Calculated properties

Calculations on Al substituting for In in Ti4InSnC2 (P-6m2) (1 in 4) with DFT-r2SCAN yield a lattice parameter along the a axis of 3.141 Å, a cell length c of 13.86 Å, an average distance from the dopant site to its 12 nearest neighbors of 3.057 Å and a change in average atomic volume of -0.948 %. With DFT-PBEsol, we obtain for Pt substituting for Be in BeO (P42/mnm) (6.25% Pt) a lattice parameter along the a axis of 4.734 Å, a cell length c of 2.723 Å, an average distance from the dopant site to its 4 nearest neighbors of 2.060 Å and a change in average atomic volume of 6.873 %. With DFT-r2SCAN, we obtain for PdBiS (P2_13, No. 198) a lattice parameter along the a axis of 6.347 Å. Calculations on a La dopant on a Sc site (La_Sc) (9-fold site) in Sc6Ru5Sn (C2/m, No. 12) (1 in 12) with DFT-r2SCAN yield a lattice parameter along the a axis of 8.132 Å, a b of 13.68 Å, a cell length c of 4.642 Å, an average distance from the dopant site to its 9 nearest neighbors of 2.932 Å and a change in average atomic volume of 2.950 %.